First-principles data

We ran r²SCAN with HSE06 band edges + a hydrogenic model with r²SCAN's band mass on the point defect K_i in zincblende cadmium monosulfide (μ_K − μ_K(elemental) = 0 eV) (remark: a lower state may be missing; not checked against measurements) and found that its formation energy with Fermi level at valence band top (charge 0) is 0.83 eV.
When the point defect Ar_i in corundum-type gallium sesquioxide (growth conditions chosen to minimise the dopant's formation energy, Ar chemical potential 0 eV referenced to the element) is calculated with r²SCAN with HSE06 band edges (remark: a lower state may be missing; an unsure finite-size correction; not checked against measurements), the formation energy with Fermi level at valence band top (charge +3) is 3.53 eV.
When interstitial Au in zinc-blende InSb (space group F-43m) (in the growth that favours it most, with chemical potentials relative to the elements of -0.14 eV for Au) is calculated with r²SCAN+rVV10 with HSE06 band edges + a hydrogenic model with r²SCAN's band mass (remark: an unsure finite-size correction; a lower state may be missing; not checked against measurements), the formation energy with Fermi level at valence band top (charge 0) is 1.25 eV.
When the point defect B_S in Ge4Se3S (space group P-1, No. 2) (chemically ordered alloy, elemental reservoirs (Δμi = 0 for all species)) is calculated with hybrid DFT (HSE06) (remark: not checked against measurements), the formation energy with Fermi level at valence band top (charge +3) is 3.23 eV.
We ran r²SCAN with HSE06 band edges on the point defect Cl_i in rhombohedral lanthanum aluminium oxide (growth conditions chosen to minimise the dopant's formation energy, Cl chemical potential -1.27 eV referenced to the element) (remark: a lower state may be missing; the guest may have taken a host atom's site; not checked against measurements) and found that its formation energy with Fermi level at valence band top (charge +1) is 5.08 eV and its formation energy with Fermi level in mid gap is 7.74 eV.
When the point defect Li_i in HfZrO4 (hafnium zirconate) (space group Cmmm, No. 65) (growth conditions chosen to minimise the dopant's formation energy, Li chemical potential -0.61 eV referenced to the element) is calculated with r²SCAN with HSE06 band edges (remark: a lower state may be missing; the host itself is unstable; the chemical potentials are unsure; not checked against measurements), the formation energy with Fermi level at valence band top (charge +1) is -3.83 eV and the formation energy with Fermi level in mid gap is -1.18 eV.
We ran r²SCAN with HSE06 band edges on Co on Al's site in InAl3P4 (space group P-43m) (an ordered alloy, in the growth that favours it most, with chemical potentials relative to the elements of -0.53 eV for Co and -0.98 eV for Al) (remark: the defect may not keep this charge in a larger cell; not checked against measurements) and found that its formation energy with Fermi level at valence band top (charge +3) is 2.54 eV.
When the point defect La_Zr in zircon (ZrSiO4) (optimal growth conditions for doping, La at -8.22 eV and Zr at -9.04 eV on a chemical-potential scale where the pure elements are 0) is calculated with r²SCAN with HSE06 band edges (remark: not checked against measurements), the formation energy with Fermi level at valence band top (charge +1) is 3.52 eV, the formation energy with Fermi level at valence band top (charge -1) is 4.27 eV and the formation energy with Fermi level in mid gap is 1.05 eV.
When the point defect Mg_Sb in BiSbTe3 (space group P2/m, No. 10) (alloy with ordered site occupancies, growth conditions best suited to forming the defect, μ_Mg − μ_Mg(elemental) = -1.96 eV, μ_Sb − μ_Sb(elemental) = -0.19 eV) is calculated with r²SCAN+rVV10 with HSE06 band edges + a hydrogenic model with r²SCAN's band mass (remark: an unsure finite-size correction; not checked against measurements), the formation energy with Fermi level at valence band top (charge 0) is 0.41 eV.
When Co on Zr's site in Pb2ZrTiO6 (space group R3m) (in the growth that favours it most, with chemical potentials relative to the elements of -1.77 eV for Co and -9.04 eV for Zr) is calculated with r²SCAN with HSE06 band edges (remark: not checked against measurements), the formation energy with Fermi level at valence band top (charge +4) is -0.41 eV, the formation energy with Fermi level at valence band top (charge +2) is 0.24 eV, the formation energy with Fermi level at valence band top (charge +1) is 0.52 eV, the formation energy with Fermi level at valence band top (charge 0) is 1.06 eV, the formation energy with Fermi level at valence band top (charge -1) is 2.01 eV and the formation energy with Fermi level at valence band top (charge -2) is 3.75 eV.
When the point defect Ag_i in tausonite (strontium titanium trioxide) (growth conditions chosen to minimise the dopant's formation energy, Ag chemical potential 0 eV referenced to the element) is calculated with r²SCAN with HSE06 band edges (remark: a lower state may be missing; not checked against measurements), the formation energy with Fermi level at valence band top (charge +3) is 0.13 eV, the formation energy with Fermi level at valence band top (charge +2) is 1.48 eV, the formation energy with Fermi level at valence band top (charge +1) is 3.17 eV and the formation energy with Fermi level in mid gap is 4.81 eV.
When the point defect Si_i in indium aluminum phosphide InAlP2 (space group P-4m2, No. 115) (growth conditions chosen to minimise the dopant's formation energy, Si chemical potential 0 eV referenced to the element) is calculated with r²SCAN with HSE06 band edges (remark: a lower state may be missing; an unsure finite-size correction; not checked against measurements), the formation energy with Fermi level at valence band top (charge +3) is 1.22 eV.